{"formula": "monoclinic HfSe3(001)/rhombohedral RbNdO2(10-14) stack", "xc": "r2SCAN+rVV10", "ideal work of separation [J m-2]": 0.400, "closest atomic contact across the interface [Å]": 3.41, "interface dipole potential step ΔV [eV]": 1.25}